DFT results

## AlMe3 adsorbed on bare tetragonal W2N(001), of the β-Mo2N type, coverage 0.68 per nm², intact
r2SCAN+rVV10 results
remark: this method missed its lab check; the surface is metastable, as it has a lower form
E_ads (vs. ½ Al2Me6): -2.54 eV

## freestanding (001)-oriented antipolar Pbca HfO2 thin film with a thickness of 6 cation layers, indexed on a 10.0 × 5.2 × 5.0 Å cell, at -1.5% biaxial strain, bare
one-shot HSE06 on r2SCAN+rVV10 orbitals and geometries results
remark: this method missed its lab check; the k-mesh can miss a band edge
bulk-referenced ionization potential (average of the two surfaces): 8.55 eV

## reaction Co(Cp)* → Co* + (Cp)* on Si-terminated CoSi2(111)
rev-vdW-DF2 results
remark: this method puts whole depositions too far uphill
reaction energy relative to isolated adsorbed species, without coadsorbate interactions: 1.10 eV

## titanium nitride [Fm-3m], in shear on (001) along [110], other stresses relaxed
r2SCAN results
remark: this method missed its lab check
theoretical shear strength at the first true-stress peak: 36.4 GPa
ideal-strength-to-shear-modulus ratio: 0.198

## an O vacancy near the interface of amorphous ZrO2 on amorphous Al2O3, 1.8 Å into the amorphous ZrO2 from interface 1, at a site bonded to 4 Zr
HISS results
remark: one site in one model; the glass itself may hold the carrier; the same calculation in HSE06 missed its lab check
Et − Ev (+1/0), a-ZrO2: 5.28 eV

## dissociative electron ionisation of isolated SiH2(OSiH3) (products: SiH2, rearranged SiH3O⁺, 2 e⁻)
CCSD(T)//ωB97X-D3(BJ) results
remark: not checked against measurements
thermochemical threshold at 0 K: 10.65 eV

## reaction Ru(EtCp)(dmpd)(g) + 14 NH3(g) → Ru(s) + 14 HCN(g) + 24 H2(g), dmpd: 2,4-dimethylpentadienyl
optB88-vdW//rev-vdW-DF2 results
remark: this method missed its lab check, putting depositions too far uphill
reaction energy from total electronic energies: 29.27 eV
free energy change of the reaction at 200 °C, 1 bar of each gas: 8.98 eV
free energy change of the reaction at 300 °C, 1 bar of each gas: 5.91 eV
free energy change of the reaction at 400 °C, 1 bar of each gas: 2.77 eV

## amorphous Ga2O3, Ga atom (bonded to 5 O; to 6 O without the defect; 2.65 Å from the defect) at interstitial H (charge -1; as a hydroxyl; nearest metals Ga at 2.4 Å, Ga at 2.5 Å, Ga at 2.5 Å, Ga at 2.6 Å and Ga at 2.7 Å)
HSE06 on r2SCAN geometries results
remark: such values missed their lab check; a learned potential made the glass; metals trap two of the electrons, and in HSE06 such forms are almost never as stable as charge +1; includes a lasting rearrangement of the glass
nuclear quadrupole coupling constant C_Q of ⁷¹Ga: 20.0 MHz

## gas-phase ion-pair formation e⁻ + Rh(thd)(CO) → Rh(thd)⁻ + CO⁺ + e⁻, thd: 2,2,6,6-tetramethyl-3,5-heptanedionato
PBE0-D3(BJ)//ωB97X-D3(BJ) results
remark: not checked against measurements; a ground state's spin is unsure
thermochemical threshold at 0 K: 15.68 eV

## fragmentation of an isolated BH2(OH2) molecule into BH2⁻ and H2O upon electron attachment
CCSD(T)//ωB97X-D3(BJ) results
remark: not checked against measurements; a ground state's spin is unsure; the neutral has a lower form
thermochemical threshold at 0 K: 0.28 eV

## the gas-phase ion-pair formation e⁻ + Co(CO)4 → Co(CO)3⁻ + CO⁺ + e⁻
PBE0-D3(BJ)//ωB97X-D3(BJ) results
remark: not checked against measurements; the double hybrid and the other functionals disagree
thermochemical threshold at 0 K: 13.71 eV

## hydroxylated anatase TiO2(001), with 4.7 terminal OH per nm², etch step *Ti + *OH + HBr(g) → *Ti-Br + H2O(g) (HBr turning OH into H2O), 1.28 nm² cell
HSE06-D3(BJ)//r2SCAN+rVV10 results
remark: not checked against measurements; a barrierless path may exist; a higher saddle may lie on the way; the saddle covers only a later part of the step; the saddle covers only part of the step
reverse barrier from the adsorbed products: 0.40 eV

## the reaction Mo(NH2)Cl5* → Mo(HCl)(NH)Cl4* on Mo/N-terminated β-Mo2N(001)
harmonic transition-state theory on optB88-vdW//rev-vdW-DF2 results
remark: the same calculation in rev-vdW-DF2 missed its lab check on barriers; only an estimate, as no saddle converged; further bonds break past the saddle
log10(k1/s⁻¹), forward step, T = 200 °C: 1.4
log10(k1/s⁻¹), forward step, T = 300 °C: 3.5
log10(k1/s⁻¹), forward step, T = 400 °C: 5.1
log10 kb(300 °C) in s⁻¹, backward reaction: 6.5

## methylated amorphous SiO2 with 2.8 Si-CH3/nm² and 1.4 OH/nm² (model of SiOCH), SnCl4 adsorbed, 1.45 nm² cell
transition-state theory on HSE06-D3(BJ)//r2SCAN+rVV10 results
remark: not checked against measurements; one patch of a glass that a learned potential made; the slab may have a lower form
molecular desorption activation energy from the local Arrhenius slope at 250 °C: 0.55 eV
lg(k_des/s⁻¹), molecular desorption, T = 150 °C: 10.2
lg(k_des/s⁻¹), molecular desorption, T = 250 °C: 11.5
lg(k_des/s⁻¹), molecular desorption, T = 350 °C: 12.3
lg(k_des/s⁻¹), molecular desorption, T = 450 °C: 12.9

## the reaction HCHO* → HCO* + H* on Co(0001)
optB88-vdW//rev-vdW-DF2 results
remark: the same calculation in rev-vdW-DF2 missed its lab check
activation energy from the adsorbed reactant: 0.23 eV
transition-state energy referenced to the vapour-phase reactant: -0.80 eV

## *HCOOH → *COOH + *H over Cu(111)
RPBE//rev-vdW-DF2 results
transition-state energy referenced to the vapour-phase reactant: 1.47 eV

## Ta_5 on single-layer MoS2, lowest form found, unreacted with the surface
rev-vdW-DF2 results
remark: the same calculation in r2SCAN+rVV10 missed its lab check; rests on an intact structure that is metastable against reacting with the surface
cluster binding energy per atom vs. separated adatoms on the surface (positive = bound): 2.53 eV
energy to remove one atom from the cluster as an isolated adatom: 3.11 eV
formation energy per atom relative to the bulk metal: 2.60 eV
Eb/n relative to isolated gas-phase atoms (positive = bound): 5.66 eV

## glassy Si2N2O, one Ar atom
transition-state theory on PBE0-D3(BJ) on r2SCAN+rVV10 geometries results
remark: not checked against measurements; a learned potential made the glass; uncertain by an order of magnitude or more; a real film may be far more permeable
dilute-gas permeability at 25 °C (log10 of the value in mol/(m s Pa), median of 5 cells): -95.5
dilute-gas permeability at 200 °C (log10 of the value in mol/(m s Pa), median of 5 cells): -65.6
dilute-gas permeability at 400 °C (log10 of the value in mol/(m s Pa), median of 5 cells): -50.4
dilute-gas permeability at 900 °C (log10 of the value in mol/(m s Pa), median of 5 cells): -35.1

## hydrogenated amorphous silicon carbonitride (SiCN:H) with 39% H (modelled as Si36N22C28H54), reaction Si-N + HF → Si-F + H-N of one molecule with one Si-N bond, at one 1.76 Å bond picked for a low transition state, with the attacked Si bonded to 1 H, 1 N and 2 C, and the leaving N to 3 Si at angles of 106° and 117° to the bond
rev-vdW-DF2 on r2SCAN+rVV10 geometries results
remark: barely checked against measurements; the glass is a bond-switching model; probably about 0.2 eV too low, to judge by coupled cluster on molecules; the highest of 2 saddles
energy of the transition state with respect to the separated reactants (free molecule and glass): -0.22 eV
barrier height from the molecule's lowest-energy configuration adjacent to the bond: 0.21 eV

## amorphous Si3N4 with areal densities of 4.3 × 10¹⁴ NH2/cm² and 4.3 × 10¹⁴ NH/cm², surface N atom (bonded to 2 H and Si, and to B of the adsorbate; 0.9 Å below the adsorbate-free surface's top heavy atom) beside intact adsorbed BF3, coverage 0.86 per nm²
r2SCAN on r2SCAN+rVV10 geometries results
remark: one small patch, and a learned potential made the glass; the surface is metastable, as it has a lower form
ground-state q_Bader(N): -1.65 e
QTAIM charge of N in the presence of the core hole, including the hole's charge: -1.49 e

## second transition state in the aqueous cleavage of the Hf-N bond of Hf(NH2)3-NHHf(NH2)3 (a cluster model of a nitrogen-rich nitride of Hf) by H3PO4, 3 further explicit waters, etchant at 1 mol/L, a path on which the metal first binds the new group; at this point: H transfer
B3LYP-D4/C-PCM results
Hf–N_LG distance (LG: leaving group): 2.114 angstrom
modulus of the imaginary frequency ωi: 931 cm⁻¹

## gaseous WF3(OH)⁺, doublet, cation of: trifluoro(hydroxo)tungsten
ωB97X-D3(BJ) results
energy of zero-point vibrations: 0.560 eV
harmonic frequency of the softest vibrational mode: 162 cm⁻¹
maximum harmonic wavenumber ν̃_max: 3772 cm⁻¹

## P42/nmc tetragonal HfO2 containing 6.25% indium and 6.25% niobium on the metal sites, stress-free, one quasi-random Hf28In2Nb2O64 cell
r2SCAN+rVV10 results
remark: the tetragonal cell is distorted, and is tetragonal only on average
Bader charge of In (average): 2.02 e
Bader charge of Hf (average): 2.74 e
Bader charge of Nb (average): 2.85 e
Bader charge of O (average): -1.35 e

## P + Os system (two neutral atoms in free space), lowest electronic state found, positive if the Os end is positive
scalar-relativistic r2SCAN results
dipole moment at a separation of 0.6 Å: 0.10 D
dipole moment at a separation of 0.7 Å: 0.65 D
dipole moment at a separation of 0.8 Å: 1.47 D
dipole moment at a separation of 0.9 Å: 1.81 D
dipole moment at a separation of 1 Å: 2.38 D
dipole moment at a separation of 1.1 Å: -2.13 D

## adatom of H on the S face on free-standing monolayer MoSSe (Janus 2H)
HSE06 results
remark: a charge is only barely stable
favoured charge state q for EF in the middle of the gap: 1 e
highest stable charge state: 1 e
lowest stable charge state: -1 e

## formation of the CO⁺/O⁻ ion pair in electron collisions with free CO2 molecules
r2SCAN-D4//ωB97X-D3(BJ) results
remark: not checked against measurements
thermochemical threshold at 0 K: 18.19 eV

## the fcc Rh(111) / 3.6 F atoms per nm² / fcc Rh(111) junction, listed from the bottom up, close-packed rows parallel, the two leads aligned
r2SCAN results
remark: an idealized interface
average Bader charge per F atom in the interlayer: -0.64 e
smallest distance between an fluorine atom and any rhodium atom: 2.07 angstrom

## Pt5ZnAs [P4/mmm], r2SCAN structure
r2SCAN + Boltzmann transport with a constant mean free path results
remark: this method missed its lab check
weak-field ordinary Hall coefficient at 295 K with the magnetic field along the a axis: 5.88 ×10⁻¹⁰ m³/C
normal Hall coefficient at 295 K in a weak magnetic field parallel to c (negative for n-type conduction): 2.53 ×10⁻¹⁰ m³/C
orientationally averaged weak-field ordinary Hall coefficient at 295 K: 4.76 ×10⁻¹⁰ m³/C

## cyclo[CH2CH2CH2CH2CH2] adsorbed on Si-terminated C49-TiSi2(021) (axes a < c < b)
optB88-vdW//rev-vdW-DF2 results
remark: the same calculation in rev-vdW-DF2 missed its lab check
energy of adsorption (negative = exothermic): -0.48 eV
ΔE_form (ref. CH4(g) and H2(g)): 3.00 eV

## amorphous In-Ga-Zn oxide (In:Ga:Zn = 1:1:2), random atom, defect-free
LAK ΔSCF on r2SCAN geometries results
remark: not checked against measurements; a learned potential made the glass
mean O 1s binding energy of the 4 sites bound to 2 In, 1 Ga and 1 Zn minus that of all O atoms in the defect-free film: 0.09 eV
chemical shift of the O 1s binding energy with respect to its average in the defect-free film, averaged over the 3 O atoms bound to 2 In and 2 Zn: -0.16 eV
mean O 1s binding energy of the 7 sites bound to 1 In, 1 Ga and 1 Zn minus that of all O atoms in the defect-free film: -0.21 eV
mean O 1s binding energy of the 4 sites bound to 1 In, 1 Ga and 2 Zn minus that of all O atoms in the defect-free film: -0.15 eV
chemical shift of the O 1s binding energy with respect to its average in the defect-free film, averaged over the 8 O atoms bound to 1 In and 3 Zn: -0.17 eV
avg. ΔBE(O 1s) (3 sites bonded to 4 Zn, vs. mean O BE of the defect-free film): -0.05 eV

## SnO2 (P42/mnm) doped on the O site at an atomic ratio Cl/(Cl+O) of 2.08% (1.1×10²¹ cm⁻³), periodic array of neutral dopants, at the undoped r2SCAN lattice, site symmetry mm2, no spin-orbit coupling
r2SCAN results
remark: not checked against measurements; another form is close in energy, and other methods may prefer it
shift of the valence band maximum on doping, referenced to the host atomic cores: -0.025 eV
band-unfolding weight of the VBM state: 95 %
chlorine character of the valence band edge: 0.9 %
shift of the conduction band minimum on doping, referenced to the host atomic cores: -0.021 eV
Bloch spectral weight of the CB edge: 98 %
proportion of the CBM wavefunction residing on Cl: 1.0 %

## step Ru(C2H5)Cl3* + H* → RuCl3* + C2H6* on RuAl(100) with Al termination
harmonic transition-state theory on r2SCAN+rVV10//rev-vdW-DF2 results
remark: the same calculation in rev-vdW-DF2 missed its lab check on barriers; a lower minimum lies just before the saddle
log10 of the forward rate constant in site⁻¹ s⁻¹ at 200 °C and unit coverages: 7.2
log10 of the forward rate constant in site⁻¹ s⁻¹ at 300 °C and unit coverages: 8.4
log10 of the forward rate constant in site⁻¹ s⁻¹ at 400 °C and unit coverages: 9.2